DFT results

Within r2SCAN meta-GGA, LaZnGa$_{3}$ (#119) (shear strain of +1.8% between the [100] and [001] directions) (remark: doubtful) is found to have a d$_{min}$(La–first shell) of 3.273 Å.
Within HSE06 hybrid DFT, Ga$_{4}$SnSb$_{2}$Te (#42) is found to have a theoretical direct band gap of 0.355 eV.
Within DFT (PBEsol), Cu$_{2}$HPTe$_{4}$ (#1) is found to have a calculated density of 5.913 g/cm^3, a mean NN distance of 2.285 Å, a lattice parameter along the a axis of 5.639 Å, a b of 5.790 Å, a c-axis lattice parameter of 6.979 Å and an average Te-site bond length (first coordination sphere) of 2.431 Å.
Ru$_{2}$Al$_{3}$ (#139) was studied in HSEsol, where its theoretical electronic band gap equals 0.00 eV.
B19 TiPd (Pmma) (-2.4% uniaxial strain along [100]) was studied in vdW-DF-cx, where its electronic DOS in a window of about ±0.2 eV centered on the Fermi energy equals 1.188 states/eV per atom and its mean Fermi velocity ⟨v$_{F}$⟩ equals 2.844 10⁵ m/s.
AuRhO$_{2}$ (#166) was studied in r2SCAN meta-GGA, where its hole effective mass m$_{h}$* harmonically averaged over directions equals 2.179 mₑ.
Within r2SCAN+D4, Cs$_{3}$Ag$_{2}$Cl$_{3}$IBr (#119) is found to have a theoretical electronic band gap of 2.24 eV.
VNb$_{2}$Si$_{2}$C$_{5}$ (#156) was studied in DFT-LDA (remark: doubtful: it includes the strain energy of another functional's geometry), where its formation energy per atom equals 0.14 eV atom⁻¹.